Relaxed structures from a DFT study of these cases:
- a Si dangling bond (backed by two N and one O) with added S near the interface of SiO2 on Si3N4
- a Si dangling bond (backed by two N and one O) near the interface of SiO2 on Si3N4

They can include metastable forms and reference structures, such as a clean host or a free molecule. Learned potentials proposed many of the starting structures, and made any amorphous part.

A periodic cell (H10N81O75SSi97, charge +1, net moment 2 μB), relaxed in r2SCAN:
264
Lattice="11.3 0 0 0 11.3 0 0.0291 0.0511 25.4063" pbc="T T T"
Si 6.864 8.614 0.236
O 6.302 10.134 0.153
N 1.796 6.46 0.332
Si 3.202 9.719 0.306
O 8.998 5.856 0.368
N 10.712 7.84 0.419
O 10.478 10.545 0.365
Si 9.547 2.18 0.663
O 11.001 2.878 0.836
O 4.993 5.924 0.79
N 4.181 8.354 0.817
N 1.66 9.255 0.873
Si 1.106 1.99 1.005
Si 6.104 4.781 1.068
N 3.759 11.133 1.096
N 8.27 3.068 1.298
Si 3.454 3.809 1.303
Si 5.49 10.896 1.285
Si 10.014 6.584 1.39
N 6.229 1.026 1.636
O 2.495 2.54 1.638
N 5.063 3.498 1.722
N 6.633 7.961 1.839
N 9.239 0.84 1.908
Si 1.537 6.12 1.949
Si 10.606 11.099 1.91
N 11.212 5.487 1.989
Si 7.734 1.567 2.086
N 0.642 0.887 2.213
N 2.723 4.952 2.332
N 7.093 5.261 2.43
Si 5.024 8.4 2.372
Si 1.301 9.175 2.57
Si 5.487 2.151 2.732
Si 8.014 3.868 2.782
N 5.19 10.037 2.811
Si 7.396 6.899 2.929
N 9.15 7.056 2.918
H 10.268 9.024 2.937
N 10.979 9.747 2.883
Si 3.742 11.005 2.888
N 1.482 7.526 3.065
N 7.052 2.538 3.424
Si 10.977 4.619 3.444
H 3.689 6.808 3.46
N 2.366 10.174 3.513
N 4.277 1.257 3.637
N 0.868 3.43 3.743
N 9.467 3.872 3.721
N 4.431 7.452 3.695
Si 0.695 1.698 3.822
Si 2.384 4.237 3.845
H 9.677 1.572 3.89
N 10.454 1.312 4.474
N 11.177 5.991 4.649
Si 9.688 6.737 4.555
N 6.865 7.239 4.606
N 2.432 5.663 4.731
Si 1.365 6.918 4.714
N 1.931 1.137 4.91
N 3.422 3.511 4.998
Si 3.503 1.848 5.112
Si 1.878 10.705 5.097
H 7.394 2.398 5.207
Si 5.25 7.152 5.173
N 8.537 5.521 5.288
Si 9.043 3.899 5.418
N 0.318 10.391 5.683
Si 10.278 0.298 5.781
N 9.272 7.787 5.865
N 8.044 2.654 5.965
Si 3.302 4.969 5.968
N 4.866 5.637 6.045
Si 7.813 6.843 5.999
N 1.855 7.701 6.201
N 3.072 10.14 6.232
H 10.916 4.904 6.296
N 8.909 10.681 6.279
H 5.548 10.663 6.43
N 5.08 8.256 6.54
N 10.204 4.248 6.617
N 4.165 1.526 6.687
Si 3.36 8.519 6.782
Si 9.301 9.097 6.919
Si 4.276 11.125 6.976
N 10.735 0.861 7.302
N 2.262 5.17 7.37
N 6.999 6.547 7.445
Si 0.361 10.643 7.384
Si 5.784 5.257 7.467
Si 7.444 2.473 7.564
N 6.051 3.532 7.658
Si 1.822 6.802 7.736
N 7.697 9.157 7.76
Si 7.974 10.899 7.763
N 6.784 0.863 7.928
Si 6.324 8.138 7.881
N 10.756 9.298 7.966
Si 4.651 2.541 8.093
N 1.628 0.22 8.155
N 0.548 3.183 8.253
Si 10.219 3.812 8.271
N 3.172 7.688 8.311
Si 0.518 1.5 8.407
N 8.908 2.728 8.51
Si 1.944 4.078 8.638
N 4.208 10.839 8.703
N 3.234 3.077 8.88
N 4.886 5.534 8.873
N 0.582 6.961 8.94
N 8.877 11.184 9.197
Si 5.649 0.369 9.252
Si 0.237 8.615 9.315
Si 2.589 10.97 9.449
Si 4.284 7.018 9.456
N 5.604 8.15 9.478
Si 9.393 1.482 9.611
N 10.186 4.905 9.573
H 5.247 4.979 9.642
N 5.079 1.862 9.712
N 1.69 9.549 9.875
N 11.086 1.306 9.972
H 9.337 4.89 10.121
N 1.68 4.824 10.172
Si 0.232 5.76 10.211
N 6.465 10.648 10.3
Si 3.553 2.302 10.432
N 2.404 0.997 10.68
Si 8.046 11.186 10.693
N 10.892 8.696 10.897
Si 5.853 9.147 10.863
N 8.426 1.591 10.999
N 3.831 6.504 11.039
H 8.777 7.068 11.048
Si 0.641 0.875 11.389
Si 2.905 5.026 11.365
Si 1.164 9.221 11.48
N 3.664 3.489 11.712
N 11.147 6.262 11.84
Si 9.954 7.558 11.78
O 7.032 8.749 11.939
N 4.447 9.192 11.915
N 8.697 10.762 12.242
Si 3.748 7.651 12.329
N 0.936 10.688 12.283
N 2.018 8.018 12.408
Si 9.074 1.177 12.514
N 10.775 1.612 12.599
O 2.204 5.416 12.788
O 5.614 4.76 12.914
Si 1.13 6.62 12.949
Si 7.425 9.948 13.018
N 6.077 11.077 13.037
Si 4.541 3.557 13.256
N 9.61 8.181 13.333
Si 4.595 10.264 13.327
H 10.19 8.99 13.539
O 3.246 11.149 13.532
O 5.419 2.259 13.586
O 8.044 1.633 13.705
N 4.649 7.062 13.75
Si 1.685 10.76 13.817
Si 6.012 5.978 13.91
O 7.458 6.771 13.894
Si 6.501 1.153 13.976
Si 0.124 1.914 14.133
O 1.247 3.066 14.137
O 0.813 6.887 14.524
Si 8.411 7.958 14.537
O 0.88 0.568 14.636
O 3.622 3.771 14.616
O 1.51 9.429 14.682
N 7.559 9.455 14.663
N 4.833 9.555 14.902
O 10.292 2.279 15.202
Si 4.508 7.924 15.248
O 6.197 5.168 15.313
Si 2.262 3.295 15.4
O 6.368 0.536 15.486
Si 1.518 8.023 15.469
Si 6.269 10.194 15.648
O 3.039 7.622 15.83
O 9.123 7.787 15.973
O 2.435 1.875 16.22
O 5.633 7.406 16.322
O 1.515 4.359 16.422
Si 6.335 5.975 16.708
Si 10.247 2.031 16.796
O 10.499 5.789 16.804
O 0.81 8.243 16.893
O 8.741 1.584 17.095
O 0.082 0.981 17.244
Si 9.31 6.793 17.234
O 7.829 6.108 17.326
O 6.14 9.946 17.253
Si 1.689 0.91 17.354
Si 0.217 4.678 17.391
O 1.965 10.588 17.463
O 10.592 3.378 17.591
O 5.475 5.137 17.745
Si 1.22 9.271 18.097
O 4.695 2.792 18.349
Si 7.977 1.784 18.497
O 7.29 3.252 18.583
Si 5.828 10.772 18.621
O 6.834 0.703 18.668
O 2.262 1.592 18.712
Si 5.811 3.909 18.726
O 9.69 7.499 18.658
O 11.097 9.715 18.739
O 4.372 0.164 18.762
O 0.634 5.154 18.866
Si 3.829 1.654 19.113
O 2.116 8.432 19.187
Si 9.989 8.84 19.541
O 9.086 1.444 19.616
O 8.562 9.557 19.766
O 6.036 9.851 19.945
O 5.742 4.613 20.175
O 3.861 6.584 20.189
Si 0.761 5.013 20.469
Si 2.534 7.495 20.463
O 3.932 2.133 20.652
O 1.84 3.83 20.704
O 1.343 6.47 20.922
Si 7.382 9.85 20.852
Si 4.847 5.62 21.067
O 10.615 8.739 21.052
Si 9.003 0.993 21.166
O 10.665 4.613 21.255
O 7.695 0.044 21.459
Si 3.137 3.261 21.487
O 10.269 0.066 21.553
O 2.909 8.469 21.717
O 8.979 2.466 21.873
O 3.984 4.566 21.958
O 5.806 6.536 21.971
O 7.281 8.728 22.026
Si 10.848 9.967 22.118
Si 10.049 3.584 22.383
O 1.125 10.267 22.368
O 2.665 2.468 22.791
O 11.282 2.698 22.92
Si 6.816 7.409 22.868
Si 2.194 9.205 22.953
O 8.095 6.489 23.288
O 10.141 9.472 23.491
Si 1.391 2.925 23.635
O 9.31 4.296 23.659
O 1.433 4.608 23.742
O 1.276 8.138 23.778
O 3.671 6.542 23.991
O 3.22 9.818 24.067
S 8.935 1.196 24.383
Si 8.324 5.34 24.418
N 6.105 7.779 24.391
Si 2.535 5.492 24.553
O 1.478 1.854 24.859
O 6.912 4.746 25.015
Si 4.695 7.159 25.121
Si 9.951 9.242 25.07
O 3.36 4.234 25.166
O 8.437 8.853 25.342
Si 1.07 7.975 25.366

A periodic cell (H10N81O75SSi97, charge +1), relaxed in r2SCAN:
264
Lattice="11.3 0 0 0 11.3 0 0.0291 0.0511 25.4063" pbc="T T T"
O 6.308 10.137 0.115
Si 6.89 8.622 0.235
O 10.591 10.537 0.239
N 1.802 6.442 0.327
Si 3.222 9.722 0.29
O 8.965 5.931 0.392
N 10.731 7.831 0.4
Si 9.615 2.309 0.576
O 11.106 2.9 0.688
O 4.993 5.926 0.798
N 4.203 8.366 0.797
N 1.687 9.246 0.856
Si 1.187 1.983 0.995
Si 6.115 4.805 1.108
N 3.774 11.145 1.067
N 8.355 3.151 1.279
Si 3.482 3.823 1.332
Si 5.509 10.916 1.252
Si 10.014 6.62 1.421
N 9.242 0.85 1.568
N 6.264 1.055 1.565
O 2.545 2.539 1.669
N 5.09 3.516 1.745
N 6.642 7.968 1.82
Si 10.638 11.113 1.785
Si 7.775 1.625 1.985
N 11.197 5.483 1.987
Si 1.523 6.118 1.953
N 0.643 0.903 2.163
N 2.715 4.957 2.331
N 7.11 5.286 2.445
Si 5.042 8.421 2.364
Si 1.302 9.185 2.551
Si 5.529 2.146 2.719
Si 8.055 3.91 2.812
N 10.971 9.783 2.797
N 5.218 10.065 2.776
N 9.159 7.12 2.901
H 10.255 9.074 2.923
Si 3.762 11.017 2.869
Si 7.4 6.937 2.96
N 1.46 7.537 3.057
N 7.115 2.527 3.362
Si 10.98 4.625 3.467
H 3.626 6.895 3.454
N 2.378 10.184 3.481
N 4.315 1.262 3.622
N 0.867 3.419 3.722
N 9.496 3.847 3.749
N 4.406 7.495 3.675
Si 0.69 1.689 3.801
Si 2.376 4.237 3.847
H 9.728 1.938 4.136
N 10.425 1.242 4.37
Si 9.658 6.731 4.544
N 11.159 5.999 4.638
N 6.823 7.395 4.579
N 2.411 5.667 4.721
Si 1.343 6.922 4.719
N 1.949 1.137 4.863
N 3.428 3.522 4.984
Si 3.516 1.859 5.096
N 8.43 5.564 5.103
Si 1.886 10.71 5.075
H 7.418 2.447 5.205
Si 5.237 7.216 5.156
Si 9.02 4.034 5.469
N 0.315 10.405 5.638
Si 10.267 0.304 5.749
Si 7.781 6.854 5.925
N 9.266 7.781 5.853
N 8.062 2.711 5.956
Si 3.304 4.989 5.956
N 4.864 5.668 6.011
N 1.846 7.703 6.201
N 3.066 10.143 6.215
N 8.908 10.682 6.263
H 10.84 5.019 6.385
H 5.547 10.679 6.394
N 5.059 8.28 6.551
N 4.163 1.532 6.671
N 10.163 4.317 6.661
Si 3.348 8.525 6.792
Si 9.29 9.089 6.898
Si 4.278 11.129 6.954
N 10.741 0.867 7.269
N 2.27 5.171 7.362
Si 5.785 5.273 7.432
N 6.998 6.556 7.398
Si 0.356 10.647 7.35
Si 7.46 2.488 7.55
N 6.054 3.544 7.639
Si 1.817 6.795 7.737
N 7.691 9.164 7.746
Si 7.975 10.902 7.744
N 6.788 0.871 7.908
Si 6.323 8.14 7.859
N 10.76 9.299 7.938
N 1.623 0.209 8.134
Si 4.665 2.55 8.081
N 0.577 3.161 8.267
Si 10.245 3.8 8.252
N 3.157 7.691 8.318
Si 0.52 1.496 8.398
N 8.921 2.716 8.499
Si 1.949 4.066 8.627
N 4.21 10.842 8.682
N 4.892 5.546 8.848
N 3.257 3.089 8.874
N 0.569 6.957 8.933
Si 5.655 0.371 9.231
N 8.875 11.177 9.182
Si 0.232 8.615 9.294
Si 4.287 7.021 9.444
Si 2.587 10.969 9.428
N 5.608 8.152 9.467
Si 9.395 1.475 9.594
N 10.211 4.858 9.596
H 5.261 4.984 9.608
N 5.09 1.861 9.702
N 1.689 9.55 9.865
N 11.08 1.276 9.967
H 9.356 4.851 10.133
N 1.701 4.838 10.157
Si 0.237 5.745 10.203
N 6.463 10.652 10.294
Si 3.559 2.299 10.413
N 2.407 0.994 10.664
Si 8.048 11.186 10.674
Si 5.859 9.147 10.848
N 10.89 8.696 10.883
N 8.425 1.591 10.981
N 3.852 6.505 11.038
H 8.784 7.056 11.032
Si 2.916 5.029 11.349
Si 0.641 0.872 11.378
Si 1.161 9.221 11.464
N 3.658 3.481 11.706
N 11.156 6.26 11.835
Si 9.962 7.549 11.759
O 7.037 8.753 11.933
N 4.461 9.194 11.919
N 8.703 10.768 12.231
Si 3.752 7.657 12.32
N 0.938 10.685 12.28
N 2.022 8.021 12.402
Si 9.07 1.185 12.492
N 10.772 1.606 12.615
O 2.217 5.414 12.778
O 5.582 4.757 12.936
Si 1.14 6.617 12.934
Si 7.436 9.953 13.002
N 6.088 11.083 13.039
Si 4.509 3.547 13.254
N 9.613 8.171 13.314
Si 4.611 10.266 13.325
H 10.176 8.995 13.507
O 3.258 11.141 13.53
O 5.394 2.258 13.607
O 8.033 1.667 13.67
N 4.649 7.082 13.76
Si 1.698 10.751 13.802
Si 5.994 5.981 13.912
O 7.45 6.761 13.899
Si 6.505 1.169 13.959
Si 0.074 1.868 14.174
O 1.109 3.1 14.277
O 0.838 6.874 14.521
Si 8.415 7.952 14.514
O 0.921 0.567 14.64
O 3.565 3.743 14.606
N 7.583 9.458 14.65
O 1.517 9.428 14.683
N 4.86 9.583 14.923
O 10.197 2.059 15.259
O 6.166 5.183 15.328
Si 4.522 7.952 15.252
Si 2.235 3.288 15.442
O 6.416 0.56 15.48
Si 1.533 8.018 15.456
Si 6.316 10.217 15.638
O 3.056 7.647 15.846
O 9.13 7.764 15.952
O 2.453 1.861 16.247
O 5.649 7.443 16.337
O 1.557 4.357 16.516
Si 6.328 6.002 16.707
O 10.51 5.776 16.828
Si 10.266 1.935 16.861
O 0.811 8.224 16.881
Si 9.308 6.781 17.214
O 0.137 0.938 17.313
O 7.829 6.097 17.321
O 6.265 10.01 17.262
Si 1.742 0.87 17.371
O 8.842 1.447 17.4
Si 0.211 4.651 17.413
O 10.587 3.344 17.543
O 2.013 10.544 17.487
O 5.462 5.186 17.764
Si 1.227 9.236 18.088
O 4.707 2.804 18.314
O 7.283 3.287 18.549
O 9.666 7.5 18.641
Si 5.904 10.778 18.643
O 4.447 0.169 18.723
O 2.311 1.548 18.735
Si 7.987 1.843 18.692
Si 5.8 3.936 18.705
O 11.103 9.709 18.719
O 6.903 0.705 18.903
O 0.54 5.075 18.932
Si 3.881 1.645 19.089
O 2.067 8.361 19.199
Si 10.001 8.829 19.514
O 8.597 9.588 19.787
O 6.054 9.8 19.943
O 8.941 1.786 20.028
O 5.741 4.593 20.177
O 3.833 6.533 20.182
Si 0.746 4.927 20.515
Si 2.501 7.433 20.472
O 4 2.126 20.628
O 1.831 3.749 20.728
Si 7.386 9.772 20.862
O 1.325 6.386 20.961
O 10.646 8.683 21.013
Si 4.836 5.596 21.064
O 10.646 4.469 21.342
Si 8.96 0.884 21.356
Si 3.172 3.219 21.472
O 10.276 11.298 21.543
O 7.671 11.236 21.579
O 2.9 8.415 21.71
O 3.98 4.539 21.953
O 5.786 6.508 21.975
O 7.317 8.631 22
Si 10.874 9.885 22.099
O 1.138 10.229 22.345
O 9.008 2.177 22.512
Si 10.159 3.557 22.597
O 2.747 2.402 22.776
Si 6.822 7.346 22.874
Si 2.212 9.175 22.948
O 0.075 2.626 23.032
O 8.095 6.399 23.259
O 10.129 9.391 23.44
Si 1.53 2.884 23.679
O 1.504 4.567 23.722
O 9.393 4.302 23.802
O 1.289 8.119 23.772
O 3.699 6.532 23.996
O 3.237 9.808 24.043
S 8.897 1.307 24.224
N 6.144 7.755 24.392
Si 8.318 5.352 24.481
Si 2.569 5.484 24.568
O 1.639 1.796 24.875
O 6.91 4.737 25.036
Si 9.986 9.224 25.038
Si 4.718 7.163 25.129
O 3.379 4.214 25.181
O 8.461 8.906 25.342
Si 1.091 7.965 25.365

A periodic cell (H10N81O75SSi97, net moment 1 μB), relaxed in r2SCAN:
264
Lattice="11.3 0 0 0 11.3 0 0.0291 0.0511 25.4063" pbc="T T T"
O 6.319 10.19 0.232
N 1.782 6.472 0.335
Si 6.86 8.646 0.271
Si 3.198 9.729 0.323
O 10.528 10.572 0.305
O 9.011 5.87 0.355
N 10.7 7.858 0.414
Si 9.639 2.347 0.749
O 11.099 2.989 0.803
O 5.013 5.921 0.757
N 4.181 8.368 0.824
N 1.659 9.262 0.881
Si 1.168 2.013 1.01
Si 6.147 4.786 1.034
N 3.755 11.144 1.118
Si 7.773 1.321 1.162
Si 3.48 3.843 1.286
N 8.197 3.064 1.351
Si 10.001 6.607 1.406
Si 5.465 10.891 1.379
O 2.554 2.553 1.628
N 5.092 3.482 1.632
N 6.27 1.01 1.768
N 6.611 7.971 1.849
Si 10.618 11.14 1.848
N 9.299 0.925 1.9
N 11.196 5.492 1.993
Si 1.518 6.125 1.956
N 0.661 0.918 2.19
N 2.728 4.965 2.325
N 7.11 5.278 2.403
Si 5.002 8.395 2.397
Si 1.27 9.182 2.576
Si 5.497 2.2 2.75
Si 7.971 3.842 2.849
N 10.958 9.787 2.841
N 9.139 7.094 2.9
H 10.232 9.085 2.941
N 5.145 10.03 2.863
Si 3.701 11.019 2.916
Si 7.384 6.913 2.957
N 1.453 7.534 3.071
Si 10.953 4.601 3.448
H 3.637 6.811 3.475
N 2.332 10.181 3.519
N 4.269 1.272 3.621
N 6.718 2.964 3.684
N 0.871 3.425 3.713
N 9.465 3.82 3.719
N 4.385 7.45 3.698
H 9.688 1.431 3.794
Si 0.684 1.699 3.828
Si 2.376 4.238 3.837
N 10.448 1.288 4.456
Si 9.645 6.696 4.543
N 11.15 5.976 4.637
N 6.817 7.342 4.59
N 2.406 5.661 4.727
Si 1.327 6.907 4.721
N 1.928 1.136 4.913
N 3.409 3.514 4.993
Si 3.501 1.854 5.111
N 8.444 5.517 5.136
Si 1.862 10.705 5.111
Si 5.233 7.181 5.169
H 7.286 2.592 5.292
Si 9.038 3.966 5.449
N 0.308 10.371 5.686
Si 10.271 0.292 5.776
Si 7.781 6.807 5.935
N 9.254 7.756 5.856
N 8.051 2.678 5.979
Si 3.289 4.974 5.963
N 4.851 5.645 6.033
N 1.837 7.686 6.211
N 3.066 10.13 6.228
H 10.899 4.909 6.341
N 8.909 10.664 6.276
H 5.547 10.664 6.41
N 10.205 4.229 6.63
N 5.055 8.259 6.555
N 4.162 1.52 6.685
Si 3.342 8.509 6.793
Si 9.281 9.064 6.899
Si 4.276 11.116 6.964
N 10.735 0.844 7.303
N 2.26 5.155 7.374
Si 5.781 5.25 7.444
N 6.992 6.534 7.41
Si 0.341 10.619 7.386
Si 7.468 2.472 7.57
N 6.058 3.525 7.66
Si 1.812 6.781 7.743
N 7.686 9.147 7.754
Si 7.974 10.883 7.753
N 6.789 0.853 7.927
Si 6.319 8.121 7.858
N 10.742 9.272 7.966
Si 4.669 2.532 8.092
N 1.624 0.184 8.15
Si 10.256 3.773 8.24
N 0.589 3.137 8.29
N 3.154 7.676 8.323
Si 0.528 1.474 8.412
N 8.926 2.701 8.52
Si 1.954 4.05 8.64
N 4.212 10.826 8.694
N 3.264 3.076 8.888
N 4.887 5.527 8.859
N 0.575 6.94 8.952
Si 5.658 0.353 9.242
N 8.873 11.158 9.194
Si 0.229 8.594 9.313
Si 4.283 7.004 9.445
Si 2.593 10.949 9.439
N 5.605 8.134 9.469
Si 9.401 1.453 9.605
N 10.215 4.846 9.58
H 5.256 4.97 9.622
N 5.093 1.842 9.716
N 1.689 9.532 9.879
N 11.084 1.248 9.976
H 9.355 4.832 10.108
N 1.7 4.817 10.174
Si 0.236 5.726 10.211
N 6.463 10.633 10.304
Si 3.566 2.285 10.425
N 2.412 0.979 10.675
Si 8.048 11.165 10.684
Si 5.855 9.127 10.848
N 10.894 8.677 10.903
N 8.431 1.567 10.999
N 3.849 6.49 11.04
H 8.785 7.04 11.056
Si 0.65 0.85 11.379
Si 2.918 5.014 11.361
Si 1.166 9.203 11.478
N 3.678 3.474 11.714
N 11.155 6.239 11.848
Si 9.965 7.533 11.78
O 7.027 8.729 11.94
N 4.451 9.179 11.913
N 8.702 10.738 12.239
Si 3.755 7.637 12.322
N 0.943 10.669 12.29
N 2.026 8.004 12.413
Si 9.083 1.152 12.506
N 10.782 1.589 12.601
O 2.223 5.405 12.791
O 5.632 4.747 12.919
Si 1.141 6.603 12.946
Si 7.425 9.932 13.007
N 6.082 11.065 13.037
Si 4.553 3.544 13.247
N 9.62 8.163 13.334
Si 4.598 10.253 13.316
H 10.185 8.988 13.518
O 3.255 11.144 13.534
O 5.434 2.251 13.592
O 8.059 1.611 13.707
N 4.661 7.051 13.751
Si 1.694 10.75 13.815
Si 6.021 5.966 13.912
O 7.471 6.756 13.907
Si 6.514 1.14 13.97
Si 0.135 1.902 14.126
O 1.26 3.054 14.129
O 0.828 6.875 14.527
Si 8.42 7.953 14.534
O 0.893 0.559 14.642
O 3.637 3.763 14.614
O 1.528 9.422 14.691
N 7.562 9.444 14.656
N 4.835 9.547 14.897
O 10.314 2.286 15.203
Si 4.518 7.915 15.242
O 6.201 5.161 15.321
Si 2.273 3.295 15.387
O 6.377 0.527 15.484
Si 1.533 8.013 15.466
Si 6.273 10.185 15.636
O 3.052 7.609 15.835
O 9.129 7.796 15.977
O 2.443 1.883 16.224
O 5.644 7.406 16.323
O 1.526 4.367 16.406
Si 6.346 5.977 16.708
Si 10.264 2.046 16.795
O 10.509 5.8 16.804
O 0.827 8.24 16.894
O 8.752 1.617 17.091
Si 9.318 6.802 17.234
O 6.141 9.943 17.244
O 0.09 0.991 17.253
O 7.842 6.107 17.325
Si 1.698 0.918 17.355
Si 0.237 4.692 17.381
O 1.973 10.596 17.464
O 10.615 3.391 17.593
O 5.491 5.149 17.758
Si 1.229 9.276 18.092
O 4.705 2.813 18.363
Si 7.989 1.793 18.495
O 6.841 0.713 18.638
O 7.301 3.26 18.609
Si 5.834 10.784 18.602
O 4.381 0.181 18.748
O 2.272 1.6 18.715
Si 5.825 3.926 18.744
O 9.69 7.512 18.659
O 11.101 9.722 18.725
O 0.664 5.179 18.849
Si 3.839 1.667 19.115
O 2.127 8.448 19.19
Si 9.993 8.857 19.537
O 9.097 1.428 19.607
O 8.568 9.579 19.765
O 6.04 9.871 19.931
O 5.757 4.64 20.188
O 3.874 6.608 20.21
Si 0.79 5.027 20.452
Si 2.542 7.519 20.473
O 3.948 2.137 20.658
O 1.882 3.853 20.669
Si 7.381 9.882 20.844
O 1.355 6.486 20.919
O 10.623 8.763 21.043
Si 4.861 5.643 21.087
Si 9.002 1.018 21.17
O 10.707 4.603 21.234
O 7.682 0.079 21.445
Si 3.153 3.275 21.484
O 10.252 0.086 21.595
O 2.902 8.501 21.724
O 9.002 2.498 21.841
O 4.002 4.575 21.967
O 5.813 6.562 21.993
O 7.267 8.77 22.02
Si 10.835 9.976 22.132
Si 10.061 3.604 22.375
O 1.111 10.285 22.386
O 2.646 2.482 22.773
Si 6.815 7.459 22.882
O 11.258 2.701 22.974
Si 2.186 9.226 22.97
O 8.109 6.562 23.29
O 10.109 9.452 23.477
Si 1.391 2.949 23.642
O 9.34 4.383 23.607
O 1.435 4.634 23.715
O 1.273 8.152 23.785
O 3.665 6.574 23.992
O 3.214 9.841 24.079
Si 8.345 5.388 24.395
N 6.099 7.84 24.398
Si 2.523 5.523 24.55
S 8.528 1.398 24.565
O 1.505 1.867 24.856
O 6.934 4.776 24.965
O 3.34 4.256 25.147
Si 4.699 7.18 25.125
Si 9.949 9.269 25.07
Si 1.058 7.991 25.376
O 8.43 8.908 25.374
